Computed values

Formula & System & Method & Remark & Result \\
\hline
Cl-terminated Si(001)-(2×1) & reaction GeCl2(g) + Cl* → GeCl3* (insertion in a surface bond) at a surface Ge atom next to Ge, 2.36 nm² cell & transition-state theory on HSE06-D3(BJ)//r²SCAN+rVV10 & not checked against measurements & log10 of the rate coefficient in s⁻¹ for crossing the barrier out of the adsorbed state at 800 °C 8.6; log10 of the rate coefficient in s⁻¹ for crossing the barrier out of the adsorbed state at 1000 °C 9.1 \\
amorphous SiO$_2$ with a surface Si-CH$_3$ density of 4.1 nm⁻² & etch step (*O)2Si(CH3)2 + HF(g) + H2O(g) → (*O)2SiF(CH3) + CH4(g) + H2O(g) (HF replacing CH3, with H2O as the proton's relay), at the Si that starts bonded to O at 1.64, O at 1.65, C at 1.84 and C at 1.85 Å, whose 1.85 Å bond breaks, 1.45 nm² cell & transition-state theory on rev-vdW-DF2//r²SCAN+rVV10 & r2SCAN+rVV10 missed its lab check on barriers; may include the release of crowding strain; one patch of a glass that a learned potential made; one site of one small amorphous model & common logarithm of the rate coefficient in s⁻¹ for crossing the barrier from the adsorbed state at 25 °C -21.6; common logarithm of the rate coefficient in s⁻¹ for crossing the barrier from the adsorbed state at 250 °C -7.9; common logarithm of the rate coefficient in s⁻¹ for crossing the barrier from the adsorbed state at 600 °C -0.6 \\
Si(111), with one H on each top Si atom & etch step (*Si)Si(OH)3 + H2O(g) + NH3(g) → *SiH + NH3(g) + Si(OH)4(g) (H2O breaking the last Si-Si back bond, with NH3 as the proton's relay; once the site has reacted with 2 H2O), 1.15 nm² cell & transition-state theory on HSE06-D3(BJ)//r²SCAN+rVV10 with a ωB97M-V cluster correction & r2SCAN+rVV10 missed its lab check on barriers; a higher saddle may lie on the way & common logarithm of the rate coefficient in s⁻¹ for crossing the barrier from the adsorbed state at 25 °C -4.4; common logarithm of the rate coefficient in s⁻¹ for crossing the barrier from the adsorbed state at 250 °C 2.0; common logarithm of the rate coefficient in s⁻¹ for crossing the barrier from the adsorbed state at 600 °C 5.4 \\
otherwise H-covered Ge(001) with a (2×1) reconstruction & reaction SiH2* → Si* + H2(g) (elimination from an adsorbed fragment; the group's H leaves with one of its own H atoms) bridging neighbouring atoms of two dimers in one row (Ge and Ge), 2.56 nm² cell & transition-state theory on rev-vdW-DF2//r²SCAN+rVV10 & not checked against measurements & log10 k (k in s⁻¹) at 300 °C -1.9; log10 k (k in s⁻¹) at 400 °C 0.4; log10 k (k in s⁻¹) at 500 °C 2.2 \\
β-Si3N4(0001) with 6.0 NH2 and 6.0 NH per nm² & reaction N-AlMe2* + NH3 + NH3 → N-AlMe(NH2)* + CH4 + NH3 (co-reactant's ligand exchange; following N-H* + AlMe3 → N-AlMe2* + CH4; the grafted Al is bonded to one N and two NH2 of the surface), 1.50 nm² cell & transition-state theory on ωB97M-V//r²SCAN+rVV10 & r2SCAN+rVV10 missed its lab check on barriers & log10 of the rate coefficient in s⁻¹ for crossing the barrier out of the adsorbed state at 100 °C -12.7; log10 of the rate coefficient in s⁻¹ for crossing the barrier out of the adsorbed state at 200 °C -7.7; log10 of the rate coefficient in s⁻¹ for crossing the barrier out of the adsorbed state at 300 °C -4.4; log10 of the rate coefficient in s⁻¹ for crossing the barrier out of the adsorbed state at 400 °C -2.1 \\